Computed values

Q: What does WC give for O substituting for N in TaMoN2 in P63/mmc (25% O)?
A: The N(E) within ~0.4 eV of EF is 0.286 states/eV per atom.

Q: What does PBEsol give for a Ge atom occupying an Al lattice site (next to 8 Al and 4 Mo) in Al6MoNb in #123 (on 1 of 24 sublattice sites)?
A: The N(E) within ~0.4 eV of EF is 0.385 states/eV per atom.

Q: What does PBE give for a neutral Mo antisite on the Ta site in Mo2TaN3 in #25 (24 atoms per supercell)?
A: The mean radial shift ⟨Δr⟩ of the defect's first neighbours (negative if inward) is 0.009 angstrom and the maximum displacement of a host atom from its unrelaxed position is 0.033 angstrom.

Q: What does MS2 give for Ba substituting for Sr in SrAg2Ge2 in I4/mmm (1 in 5) (remark: doubtful: it includes the strain energy of another functional's geometry)?
A: The substitution energy is 0.03 eV.

Task: estimate the PBEsol result for a neutral Co-on-Mo antisite in TaMoCo4 in F-43m (24-atom cell) (remark: doubtful).
Answer: total spin magnetic moment of the cell 10.21 μ_B

Q: What does GFN1-xTB (tight binding) give for Sn2Si3Ge5C10 in C2 (remark: doubtful)?
A: The hole effective mass (harmonic mean over directions) is 0.863 mₑ.

Q: What does PBE+D3(BJ) give for a two-dimensional structure of 2H-cadmium iodide (2 layers thick)?
A: The average nearest-neighbor distance is 2.999 angstrom, the thickness between the outermost atoms is 10.33 angstrom and the mean layer spacing is 6.857 angstrom.

Task: estimate the PBEsol result for a P atom occupying a Si lattice site (site 3 of 3) in 6H-silicon carbide in #186 (on 1 of 24 sublattice sites) (remark: doubtful).
Answer: total spin magnetic moment of the cell 0.277 μ_B and highest spin moment of any atom 0.011 μ_B

Q: What does PBEsol give for a (010)-oriented film of ZrSiN2F2 (slab thickness of about 7 Å, indexed in the ordered cell, F atoms nearest the surface replaced with H)?
A: The thickness between the outermost atoms is 7.152 angstrom and the distance from a substituted site to the nearest host atom in the film is 1.604 angstrom.

Task: estimate the LDA result for ordered W0.75Mo0.25O2 in #44 (remark: doubtful: it includes the strain energy of another functional's geometry).
Answer: ΔHf -2.35 eV atom⁻¹

Task: estimate the HSE06 result for BaNa4S2Br2 in #123.
Answer: theoretical largest energy gap near the Fermi level 3.185 eV and theoretical energy gap between occupied and unoccupied states 3.185 eV

Task: estimate the WC result for the (10-10) surface of wurtzite indium antimonide (8.1 Å thick film).
Answer: ionisation energy 4.57 eV
Measurements on InSb (F-43m) find an ionisation energy of 4.8 eV (photoemission threshold).